Computed values

r²SCAN+rVV10 predicts that a Cu adatom on Rh(100) (remark: the program warned about an electronic state) has a minimum adatom–Rh distance at the TS of the lowest-barrier hop of 2.38 angstrom, a vertical distance above the clean surface's outermost atom at the saddle of the minimum-barrier hop of 1.92 angstrom, a Bader charge at the transition state of the lowest-barrier hop of 0.17 e and an unsigned Hirshfeld spin moment of the adatom in the transition state for the easiest hop of 0.00 Bohr magnetons.